First-principles data

With a mean-field microkinetic model on r2SCAN+rVV10//rev-vdW-DF2 (worse than guessing on published processes), we obtain for AB-type thermal ALD of Rh on Rh(111) (A = Rh(CO)2(EtCp), B = CH3CH2OH) (doses: 10 Pa for 2 s then 100 Pa for 10 s, with 5 s purges) (remark: this model missed its lab check; the model has no sink for the precursor's carbon, so any that stays limits growth; the slab's lower magnetic state isn't used; no growth of Rh, with solid C favoured; that may be false, as this functional puts deposition too far uphill) a net growth per cycle (GPC) of Rh at 200 °C of 0.00 atoms/nm², a net growth per cycle (GPC) of Rh at 300 °C of 0.0075 atoms/nm² and a net growth per cycle (GPC) of Rh at 400 °C of 0.00 atoms/nm².